crystal, system, functional, remark, net spin on the atom (in its Voronoi cell) [electrons]
monoclinic gallium oxide, "gallium-site aluminum neighboring gallium-site lithium, charge +1, spin 3/2, on the Ga site with 4 O at a mean 1.84 Å and the Ga site with 6 O at a mean 2.00 Å, about C1 symmetry, nucleus: Ga with 4 O at 1.82 to 1.89 Å, 3.64 Å from the atom with the most spin", DD-PBE0 on HSE06 geometries, the ground state is unsure, -0.006
cubic diamond (carbon), "substitutional mercury atom, charge +1, spin 3/2, about Td symmetry, nucleus: C with 4 C at 1.49 to 1.56 Å, 1.49 Å from the atom with the most spin, mean of 12 alike", r2SCAN on HSE06 geometries, -, 0.007